Calculations on Al4RhLa (space group Cmcm, orthorhombic) with DFT (r2SCAN) yield an electrons per atom (filled shells, La 5d) of 2.5, a band centre from the Fermi level (filled shells, La 5d) of -2.29 eV, an electrons per atom (filled shells, La 4f) of 0.1, a band centre from the Fermi level (filled shells, La 4f) of -1.60 eV, an electrons per atom (filled shells, Rh 4d) of 8.5 and a band centre from the Fermi level (filled shells, Rh 4d) of -3.06 eV.

Calculations on Al2PtSrGe (space group I4mm, tetragonal) with DFT (r2SCAN) yield a reflectance (450 nm) of 54 %, a reflectance (550 nm) of 52 %, a reflectance (633 nm) of 49 % and a reflectance (650 nm) of 48 %.

Calculations on NpLiS2 (space group I4_1/amd, tetragonal) with DFT (r2SCAN) yield a field gradient Vzz (Li) of 0.037 ×10²¹ V/m², a field gradient's asymmetry (Li) of 0.16, a quadrupole coupling size (Li) of 0.036 MHz, a highest NQR line (Li) of 0.018 MHz, a field gradient Vzz (S) of 1.26 ×10²¹ V/m² and a field gradient's asymmetry (S) of 0.47.

With r2SCAN+rVV10, we obtain for Cd2Cs3Cl4F3 (space group Imm2, orthorhombic) a formation energy of -2.28 eV/atom.

With DFT (r2SCAN), we obtain for GaPdNi2 (space group P4/mmm, tetragonal) a formation energy of -0.30 eV/atom.

With DFT (r2SCAN), we obtain for AlRbAs2O7 (space group P-1, triclinic) an electron mass (at 41° from the normal to the ac plane) of 0.47 m_e, an electron mass (at 33° from the normal to the ab plane) of 0.49 m_e and an electron mass (at 47° from a) of 0.57 m_e.

Calculations on Ba4SbAs2 (space group I-42d, tetragonal) with r2SCAN+rVV10 yield an interband ε2 (3 eV) of 6.5 and an interband ε2 (5 eV) of 8.9.

Calculations on ZrPd6Au2 (space group P42/mnm) with DFT (r2SCAN) yield a states at Fermi level with spin-orbit coupling of 0.39 per eV per atom.

Calculations on Ag5Mg (space group R32, rhombohedral) with DFT (r2SCAN) yield a mean Bader basin volume (Mg) of 6.3 Å³ and a mean Bader basin volume (Ag) of 19.6 Å³.

Calculations on Li4CrVO6 (space group C2) with r2SCAN+U yield an energy above hull of 80 meV/atom and a density of 3.72 g/cm³.

With DFT (r2SCAN), we obtain for Ga2In2Ag5 (space group C2/m, monoclinic) an interband ε2 (0.5 eV) of 89, an interband ε2 (0.75 eV) of 67, an interband ε2 (1 eV) of 48, an interband ε2 (1.25 eV) of 34, an interband ε2 (1.5 eV) of 31 and an interband ε2 (2 eV) of 22.

With DFT (r2SCAN), we obtain for GaPtScSi (space group Cmc2_1, orthorhombic) a states at the Fermi level of 0.26 per eV per atom.